Calculated properties

Q: What does BEEF-vdW give for the (110) surface of Fe4NiAl5 (P4/mmm) (8.1 Å film) (remark: doubtful: it includes the strain energy of another functional's geometry)?
A: The surface energy is 1.98 J/m2.

Task: estimate the DFT-LDA result for a neutral In interstitial in CsYIn2Br6 (R3) (30-atom cell) (remark: doubtful: the moment doesn't fit the electron count, so bands are partly filled on this k-mesh).
Answer: cell spin magnetic moment 0.556 μ_B and highest spin magnetic moment among all atomic sites 0.076 μ_B

Q: What does DFT (PBEsol) give for a neutral Co vacancy in NpCo2 (Fd-3m) (24-atom cell)?
A: The average outward displacement of the defect's nearest neighbors is 0.075 angstrom and the maximum displacement of a host atom from its unrelaxed position is 0.277 angstrom.

Q: What does DFT (r2SCAN) give for the Mg<sub>3</sub>VRh<sub>4</sub>(10-10) surface (R-3m, no. 166) (3.7 Å thick film)?
A: The WF is 3.94 eV.